TASK run on La₂Hf₂O₅Se₂ (I4/mmm, no. 139), +1.5% biaxial strain in the (001) plane, other dimensions held finished: calculated smallest direct gap = 3.109 eV
hybrid DFT (HSE06) run on Zn4STe3 (P-43m) finished: calculated smallest direct gap = 2.019 eV, hole mass (harmonic mean over directions) = 0.260 m_e
HISS run on C₁₆H₁₁ClO (P1, no. 1), +0.75% uniaxial strain along [010] finished: calculated smallest direct gap = 3.388 eV, hole mass (harmonic mean over directions) = 2.712 m_e
GW (G0W0 from r²SCAN) run on ordered PbZnSe₁.₇₅Te₀.₂₅ (P3m1, no. 156), on the lattice of Cd4Zn4Se7Te finished: calculated smallest direct gap = 0.792 eV
rev-vdW-DF2 run on CClN (Pmmn, no. 59), on the lattice of CBrN finished: calculated smallest direct gap = 5.643 eV
GW (G0W0 from r²SCAN) run on ordered ZnS₀.₂Te₀.₈ (Imm2, no. 44) finished: calculated smallest direct gap = 2.249 eV
HSE06+D3 run on beta-GaS, +2.25% shear strain between [11-20] and [1-100] finished: calculated smallest direct gap = 2.802 eV, hole mass (harmonic mean over directions) = 0.542 m_e, energy relative to the unstrained cell = 1.535 meV/atom, shear stress = 1.002 GPa; vs measured: unstrained GaS (hexagonal, P63/mmc): smallest direct gap = 3.05 eV
HSE06+D3 run on C₆Al₂Cl₁₀N₂S₄ (P1̄, no. 2), -1% uniaxial strain along [001] finished: calculated smallest direct gap = 1.496 eV
RS-DDH run on Mg2PtO4 (Cmmm) finished: calculated smallest direct gap = 4.412 eV
r²SCANh run on C₄H₂₀Cl₆Ir₂O₆ (P1̄, no. 2), -1.6% biaxial strain in the (001) plane finished: calculated smallest direct gap = 3.432 eV
DFT (PBEsol) run on Li2YAsO4 (P2/m) finished: calculated smallest direct gap = 2.255 eV
hybrid DFT (HSE06) run on ordered Zr₀.₇₅Ti₀.₂₅Se₂ (Cmmm, no. 65), +1.5% uniaxial strain along [010] finished: calculated smallest direct gap = 0.564 eV, energy relative to the unstrained cell = 2.156 meV/atom, uniaxial stress, positive in tension = 1.885 GPa
B3LYP run on PbCd₅Se₄Te₂ (P3m1, no. 156) finished: calculated smallest direct gap = 1.374 eV
hybrid DFT (HSE06) run on In6PAs5 (C222) finished: calculated smallest direct gap = 0.522 eV
rVV10 run on C₁₆H₆S₆ (C2/c, no. 15), at 1 GPa finished: calculated smallest direct gap = 1.564 eV
GW (G0W0 from PBEsol) run on pyrite-type TiO2 (Pa-3) finished: calculated smallest direct gap = 3.104 eV, median energy of the optical transitions = 5.834 eV; vs measured: TiO2 (anatase, I41/amd): smallest direct gap = 3.5 eV